Calculated properties

Formula, Space group, Method, Minimum anti-site pair energy [eV]
MgSmSi, Pnma, DFT-r2SCAN, 1.68